Computed values

Task: estimate the RPBE on rescaled rev-vdW-DF2 geometries result for atomic F adsorbed as a layer on the Al- and Ru-terminated (110) face of RuAl (F coverage of 10.5 atoms/nm²) (remark: the same calculation in rev-vdW-DF2 missed its lab check on pure metals; metastable, as a structure with a displaced host atom lies over 1 eV lower).
Answer: mean adsorption energy per adsorbed F atom with respect to gaseous HF minus 0.5 H2, negative = exothermic -0.59 eV

Task: estimate the rev-vdW-DF2 result for atomic F adsorbed as a layer on the Si- and Ti-terminated (210) face of TiSi (axes b < c < a, 10.3 F atoms/nm²) (remark: this method missed its lab check on pure metals; metastable, as a structure with a displaced host atom lies lower).
Answer: mean adsorption energy per adsorbed F atom with respect to gaseous HF minus 0.5 H2, negative = exothermic -1.08 eV